Simulation summary

[r2SCAN+rVV10] tetragonal polymorph of Hf0.5Zr0.5O2 (P42/nmc) with 3.12% of its cation sites taken by Y and 3.12% by Ta, 0 GPa, Hf15Zr15YTaO64 quasirandom supercell, single configuration: effective coordination number (ECN) of Y = 7.7, mean bond distance of Y to its bonded neighbours = 2.295 angstrom, effective coordination number (ECN) of Hf = 6.6, mean bond distance of Hf to its bonded neighbours = 2.140 angstrom, effective coordination number (ECN) of Zr = 6.7, mean bond distance of Zr to its bonded neighbours = 2.152 angstrom
[r2SCAN meta-GGA] Ru at the Σ5 (001) twist grain boundary in fcc Rh, substituting on the most compressed Rh site, one solute atom per 0.72 nm² (remark: this method missed its lab check): impurity segregation energy with respect to the substitutional position in bulk Rh (negative = attractive) = 0.00 eV
[HSE06 hybrid DFT] orthorhombic Sc5Rh2In4 (Pbam), r²SCAN geometry, c < a < b setting: areal ballistic conductance for transport normal to the (111) plane = 0.419 ×10¹⁵ S/m²
[ωB97M-V//ωB97X-D3(BJ)] gas-phase reaction e + Pb(OH) → Pb⁺ + OH + 2e (remark: not checked against measurements): minimum energy thermochemically required for the reaction at 0 K = 9.76 eV